Calculated properties

r²SCAN gives tetragonal PtCoGeSi (#99) a bulk modulus B0 of 178 GPa.
rev-vdW-DF2 predicts that monoclinic copper gallium telluride (CuGaTe2) (#6) (biaxially strained by -0.8% in the (001) plane) has an atomic volume of 25.7 Å³ per atom.
SevenNet-l3i5 (machine-learned potential) gives Ru8Ge (I4/mmm) a second-order elastic constant C44 of 82.73 GPa, a Hill-averaged Poisson ratio of 0.413, a polycrystalline longitudinal elastic wave velocity vl of 5.594 km s⁻¹, a transverse sound velocity vt of the polycrystalline aggregate of 2.154 km s⁻¹ and an elastic Debye temperature θD of 300.9 K.
r²SCAN predicts that tetragonal La2Pd4GaAl3 (#115) (ε_[001] = -1.2%, uniaxial) has a lattice parameter a of 4.473 Å, a c-axis lattice parameter of 9.827 Å, a ρ_calc of 7.212 g/cm³, a mean NN distance of 2.673 Å, a shortest Pd nearest-neighbour distance of 2.481 Å and a distance from Pd to its farthest first-shell neighbor of 2.566 Å.
PBEsol+DMFT predicts that Nb6InGa (Pm-3) has a maximum long-time d-shell magnetic moment in the paramagnetic phase of 0.204 μB, a maximum equal-time d-shell moment of 1.746 μB and a quasi-particle mass in units of the bare band mass of 1.142.
PBEsol predicts that trigonal CsLiZnF6 (#163) has an atomic volume of 16.1 Å³ per atom.
PBEsol gives orthorhombic Lu5BiTe4 (#71) (remark: without LO-TO splitting) a top zone-centre optical mode of 150 1/cm.
HSE06 gives orthorhombic MgHg2ZnTe4 (#25) (remark: doubtful: two programs disagree under PBEsol) an atomic volume of 33.2 Å³ per atom.
vdW-DF-C09 predicts that tetragonal KAu2P (#122) (biaxially strained by -1.5% in the (001) plane) (remark: doubtful) has an electron band mass of 0.14 m0.
r²SCAN gives cubic Hf3AuN (#221) a heat of formation of -1.00 eV atom⁻¹.
HSE06 predicts that MoPt2-type VNi2 (+4.5% shear, axes [010] and [100]) has a theoretical E_gap of 0.00 eV.
r²SCAN predicts that orthorhombic HfSeTe (#24) has an atomic volume of 37.6 Å³ per atom.